DFT results

Q: What does PET-MAD (a learned potential) give for boron migrating across the O–Si(IV)–O unit around site 102 (141° and 162° Si–O–Si bridges) in SiO2 glass with a single oxygen vacancy?
A: The ΔE of the hop is -0.269 eV and the diffusion barrier is 2.99 eV.

Q: What does PET-MAD (a learned potential) give for O hopping along Si⁰-Si²⁺-O at a Si(001)/SiO2 interface, model B (entry 48: Si-Si 2.37 Å, Si-O-Si 151°)?
A: The ΔE of the hop is 5.30 eV and the diffusion barrier is 5.48 eV.